When a surface Al atom (bonded to 6 Ru and 2 Al, and to O of the adsorbate; 0.1 Å above the adsorbate-free surface's top heavy atom) beside intact adsorbed AlMe2(OiPr) on bare RuAl(110) (coverage 1.00 per nm²) is calculated with r2SCAN+rVV10 (remark: at best metastable, as a reacted form is lower), the shortest Al–Ru bond is 2.60 angstrom, the d_max(Al–Ru) is 2.68 angstrom, the d_min(Al–Al) is 2.98 angstrom, the longest Al-Al bond distance is 2.99 angstrom and the r(Al_surf–O_ads) is 1.93 angstrom.